DFT results

We ran r2SCAN+rVV10 on the band of the rock of CH3 bonded to N (mixed with the antisymmetric N-C stretch of CH3 bonded to N; the 2nd highest in wavenumber of 4 such; 3 modes per cell) at the reacting site after the step N-H* + HfCp(NMe2)3 → N-Hf(C5H5)(NMe2)2* + HNMe2 on β-Si3N4(0001) with 6.0 NH2 and 6.0 NH per nm² (1.5 nm² cell) (remark: the product may have lower forms) and found that its participation of the named motion in the band is 68 %.
When an O vacancy near the interface of SiO2 on the polar faces of GaN (0.7 Å into the amorphous SiO2 from interface 1, the Ga face, (0001), of GaN against SiO2, total charge +2, reaction: H in the O vacancy + H on a nearby anion → the vacancy + H2) is calculated with r2SCAN + transition-state theory with a kT/h prefactor (remark: one path at one site in one model; the reactants have a lower arrangement; not checked against measurements), the common logarithm of the forward rate coefficient in s⁻¹, with zero-point correction, at 125 °C is -5.3 and the common logarithm of the forward rate coefficient in s⁻¹, with zero-point correction, at 400 °C is 2.4.
When As in place of one Si atom 3.5 Å below the Ni-terminated δ-Ni2Si(100) surface (axes b < a < c) is calculated with rev-vdW-DF2, the h_As above the clean-surface top atomic plane is -3.36 Å, the off-center displacement of As is 0.17 Å, the shortest d(As–Ni) is 2.29 Å, the atoms-in-molecules (AIM) charge of arsenic is -0.07 e and the maximum host-atom displacement Δr$_{max}$ is 0.25 Å.
We ran HSE06 on r2SCAN+rVV10 geometries on 2D SnS (monolayer, SnS prototype) (at +4% strain along the armchair axis with the other axis held, uniform polarization reversal at fixed lattice) (remark: not checked against measurements; not at this method's own saddle) and found that its E$_{barrier}$ (polarization switching) is 160.81 meV per 4-atom cell.